## gas-phase reaction CHCCHCCCHCHO → CHCCHCCCH + HCO
a collision-limit estimate on ωB97M-V//PBE0-D3(BJ) with Lindemann falloff results
remark: not checked against measurements
upper bound on the rate constant as log10(k/s⁻¹), 300 °C, 100 Pa N2: -10.3

## Sn-alloyed RP Sr2TiO4 (2 Ti → Sn per 4 f.u.), lowest arrangement found, stress-free, space group P21/c, the ideal Ruddlesden-Popper cell's axes a ≤ b, single domain at 0 K and fixed strain
DFT-PBEsol results
remark: the same calculation in r2SCAN+rVV10 missed its lab check
differential permittivity along b averaged over fields from −1 to +1 MV/cm: 28.2
ΔP_b from 0 to 1 MV/cm (E ∥ b): 2.41 μC cm⁻²
b-axis energy storage density (ESD) at 1 MV/cm: 1.20 J/cm³

## bare (0001) surface of β-Si3N4, band of the antisymmetric C-H stretch of CH3 bonded to N (the higher in wavenumber of 2 such; 4 modes per cell) at the reacting site after the step Hf(NEtMe)4 → Hf(NEtMe)3* + NEtMe*, slab model with a cell area of 1.5 nm²
rev-vdW-DF2 results
remark: the product may have lower forms
avg. bond length (stretching bonds): 1.101 Å

## m-O2Zr, Cd at the Zr position, charge 0, atom: O with 1 O at 1.48 Å and 2 Zr at 2.13 to 2.31 Å, 3.1 Å from the defect
r²SCAN ΔSCF results
remark: such values missed their lab check
O 1s core-level shift relative to the same site in the perfect crystal: 2.76 eV
O 1s core-level binding energy shift relative to the average over O sites in the perfect crystal: 2.54 eV
O 1s BE shift due to initial-state effects, relative to the same lattice site in the pristine bulk: 2.64 eV
final-state contribution to the O 1s core-level shift relative to the same site in the perfect crystal: 0.12 eV

## RhTe in P6_3/mmc, #194, r2SCAN-optimized geometry
DFT-HSE06 results
product of bulk resistivity and electron mean free path for current along a, with constant mean free path: 14.8 ×10⁻¹⁶ Ω m²
product of bulk resistivity and electron mean free path for current along c, with constant mean free path: 7.60 ×10⁻¹⁶ Ω m²
resistivity-mean free path product ρλ in the constant-λ approximation (from the orientationally averaged conductivity): 11.2 ×10⁻¹⁶ Ω m²

## Ca2Ni3Ge2 in Pmma, r2SCAN structure, axes b < c < a
DFT-HSE06 results
Fermi velocity averaged over the Fermi surface: 4.46 ×10⁵ m/s

## the reaction NH3* + Cl* → NH2* + HCl* on Al-terminated Al3Ta(110)
harmonic transition-state theory on optB88-vdW//rev-vdW-DF2 results
remark: the same calculation in rev-vdW-DF2 missed its lab check on barriers; a lower minimum lies just before the saddle
common logarithm of the rate constant of the forward reaction in s⁻¹ per site, at 200 °C and unit coverages: -0.9
common logarithm of the rate constant of the forward reaction in s⁻¹ per site, at 300 °C and unit coverages: 1.3
common logarithm of the rate constant of the forward reaction in s⁻¹ per site, at 400 °C and unit coverages: 2.9

## amorphous In-Ga-Zn oxide (In:Ga:Zn = 5:1:3), Zn atom (bonded to 4 O; 3.53 Å from the defect) at an O vacancy holding one H (charge +1; as H on metal; the missing O was bonded to 1 Ga and 2 Zn; nearest metals Ga at 1.9 Å, Zn at 2.0 Å, Zn at 2.3 Å, In at 3.0 Å and Ga at 3.4 Å)
DFT-r2SCAN results
remark: not checked against measurements; a learned potential made the glass; without the cell's charged background, about 0.2 eV higher per unit of positive charge; with the core hole its sign may differ
initial-state Zn 1s core-level binding energy shift relative to the Zn average in the defect-free film: 0.69 eV
initial-state chemical shift of the Zn 1s XPS binding energy from the same atom's defect-free value: 0.13 eV